gas-phase ion-pair formation e⁻ + SiEt(NMe2)2 → SiEt(NMe2)⁻ + NMe2⁺ (rearranged) + e⁻ / ωB97M-V//ωB97X-D3(BJ) (remark: not checked against measurements) / thermochemical threshold at 0 K 8.07 eV
gas-phase dissociative ionization e⁻ + V(NtBu)I3 → VI3 + NtBu⁺ (rearranged) + 2 e⁻ / PBE0-D3(BJ)//ωB97X-D3(BJ) (remark: not checked against measurements; the double hybrid and the other functionals disagree) / thermochemical threshold at 0 K 9.72 eV
gas-phase dissociative ionization e⁻ + SbCl3(py) → SbCl3 + pyridine⁺ + 2 e⁻, py: pyridine / PBE0-D3(BJ)//ωB97X-D3(BJ) (remark: not checked against measurements) / thermochemical threshold at 0 K 9.48 eV
gas-phase dissociative ionization e⁻ + WCl5(NMe3) → WCl5⁺ + NMe3 + 2 e⁻ / B2GP-PLYP-D3(BJ)//ωB97X-D3(BJ) (remark: not checked against measurements) / thermochemical threshold at 0 K 9.63 eV
gas-phase dissociative ionization e⁻ + RhCp(CO)(thf) → RhCp(thf)⁺ + CO + 2 e⁻, thf: tetrahydrofuran / ωB97M-V//ωB97X-D3(BJ) (remark: not checked against measurements) / thermochemical threshold at 0 K 7.48 eV
gas-phase dissociative electron attachment e⁻ + SbH(NEtMe)2 → SbH(NEtMe) + NEtMe⁻ / B2GP-PLYP-D3(BJ)//ωB97X-D3(BJ) (remark: not checked against measurements) / thermochemical threshold at 0 K 1.59 eV
gas-phase ion-pair formation e⁻ + Ti(CH2tBu)Cl3 → Ti(CH2tBu)Cl2⁺ (rearranged) + Cl⁻ + e⁻ / ωB97M-V//ωB97X-D3(BJ) (remark: not checked against measurements) / thermochemical threshold at 0 K 7.61 eV
gas-phase dissociative ionization e⁻ + CoCp(vtms) → CoCp⁺ + SiMe3(vinyl) + 2 e⁻, vtms: vinyltrimethylsilane / B2GP-PLYP-D3(BJ)//ωB97X-D3(BJ) (remark: not checked against measurements; spin-contaminated) / thermochemical threshold at 0 K 8.56 eV
gas-phase dissociative electron attachment e⁻ + Ti(OMe)4(SMe2) → Ti(OMe)4⁻ + Me2S / B2GP-PLYP-D3(BJ)//ωB97X-D3(BJ) (remark: not checked against measurements) / thermochemical threshold at 0 K 0.23 eV
the gas-phase dissociative ionization e⁻ + NbCl5(OMe2) → NbCl5⁺ + Me2O + 2 e⁻ / B2GP-PLYP-D3(BJ)//ωB97X-D3(BJ) (remark: not checked against measurements) / thermochemical threshold at 0 K 10.98 eV
gas-phase dissociative electron attachment e⁻ + MoCl2(PMe3) → MoCl(PMe3)⁻ + Cl / CCSD(T)//ωB97X-D3(BJ) (remark: not checked against measurements) / thermochemical threshold at 0 K 3.52 eV
the gas-phase dissociative electron attachment e⁻ + MgCl(NHtBu) → MgCl⁻ + NHtBu / CCSD(T)//ωB97X-D3(BJ) (remark: not checked against measurements) / thermochemical threshold at 0 K 1.81 eV